Simulation summary

With r²SCAN, we obtain for Ir₂RhFe₃ (Cmmm, no. 65) a main component V_zz of the EFG tensor at Rh of -1.62 ×10²¹ V/m² and a η_Q(Rh) of 0.25.
Calculations on Ir3In2Sn2 (C2/m) with r²SCAN yield a main component V_zz of the EFG tensor at In of -19.6 ×10²¹ V/m², a η_Q(In) of 0.26, an abs(C_Q) for In of 366 MHz, a position of the highest-frequency peak in the indium NQR spectrum of 60.8 MHz, a main component V_zz of the EFG tensor at Sn of 10.1 ×10²¹ V/m² and a η_Q(Sn) of 0.89.
With r²SCAN, we obtain for IrZr₂Si (P2₁/m, no. 11) a main component V_zz of the EFG tensor at Si of 1.50 ×10²¹ V/m² and a η_Q(Si) of 0.71.
Calculations on Pd₃SrB (Pm3̄m, no. 221) with r²SCAN yield a main component V_zz of the EFG tensor at Sr of 0.00 ×10²¹ V/m², a main component V_zz of the EFG tensor at Pd of -6.02 ×10²¹ V/m², a η_Q(Pd) of 0.00, an abs(C_Q) for Pd of 96.1 MHz, a position of the highest-frequency peak in the palladium NQR spectrum of 28.8 MHz and a main component V_zz of the EFG tensor at B of 0.00 ×10²¹ V/m².
With r²SCAN, we obtain for Zn₂Y₃Si₄ (C2/m, no. 12) a main component V_zz of the EFG tensor at Zn of 1.36 ×10²¹ V/m², a η_Q(Zn) of 0.64, an abs(C_Q) for Zn of 4.02 MHz and a position of the highest-frequency peak in the zinc NQR spectrum of 1.13 MHz.
Calculations on TiGeSb (P4/nmm, no. 129) with r²SCAN yield a main component V_zz of the EFG tensor at Ti of -1.51 ×10²¹ V/m², a η_Q(Ti) of 0.00, an abs(C_Q) for Ti of 9.02 MHz, a position of the highest-frequency peak in the titanium NQR spectrum of 1.93 MHz, a main component V_zz of the EFG tensor at Ge of -13.4 ×10²¹ V/m² and a η_Q(Ge) of 0.00.
With r²SCAN, we obtain for Sn₃CoZr₅ (P6₃/mcm, no. 193) a main component V_zz of the EFG tensor at Co of -2.91 ×10²¹ V/m², a η_Q(Co) of 0.00, an abs(C_Q) for Co of 29.5 MHz, a position of the highest-frequency peak in the cobalt NQR spectrum of 6.33 MHz, a main component V_zz of the EFG tensor at Sn of -11.4 ×10²¹ V/m² and a η_Q(Sn) of 0.77.
With r²SCAN, we obtain for Rh₂ZrMg (P4/mmm, no. 123) a main component V_zz of the EFG tensor at Mg of 0.01 ×10²¹ V/m², a main component V_zz of the EFG tensor at Zr of 2.78 ×10²¹ V/m², a η_Q(Zr) of 0.00, an abs(C_Q) for Zr of 11.8 MHz, a position of the highest-frequency peak in the zirconium NQR spectrum of 3.55 MHz and a main component V_zz of the EFG tensor at Rh of -5.68 ×10²¹ V/m².
Calculations on Zn₂PdSr₃ (Pnma, no. 62) with r²SCAN yield a main component V_zz of the EFG tensor at Pd of 5.10 ×10²¹ V/m², a η_Q(Pd) of 0.37, an abs(C_Q) for Pd of 81.4 MHz and a position of the highest-frequency peak in the palladium NQR spectrum of 23.8 MHz.
Calculations on NaPH₂Se₂ (C2/m, no. 12) with r2SCAN+rVV10 yield a main component V_zz of the EFG tensor at Na of 0.72 ×10²¹ V/m², a η_Q(Na) of 0.51, an abs(C_Q) for Na of 1.81 MHz, a position of the highest-frequency peak in the sodium NQR spectrum of 0.944 MHz, a main component V_zz of the EFG tensor at P of 1.24 ×10²¹ V/m² and a η_Q(P) of 0.35.
With r2SCAN+rVV10, we obtain for ordered CoSe₀.₅S₀.₅ (P2, no. 3) a main component V_zz of the EFG tensor at Se of -4.56 ×10²¹ V/m², a η_Q(Se) of 0.26, a main component V_zz of the EFG tensor at S of -3.31 ×10²¹ V/m², a η_Q(S) of 0.23, an abs(C_Q) for S of 5.56 MHz and a position of the highest-frequency peak in the sulfur NQR spectrum of 2.80 MHz.
With r2SCAN+rVV10, we obtain for CdBiO₂At (P2₁/m, no. 11) a main component V_zz of the EFG tensor at Bi of -33.2 ×10²¹ V/m², a η_Q(Bi) of 0.65, an abs(C_Q) for Bi of 339 MHz, a position of the highest-frequency peak in the bismuth NQR spectrum of 54.5 MHz, a main component V_zz of the EFG tensor at Cd of 9.49 ×10²¹ V/m² and a η_Q(Cd) of 0.22.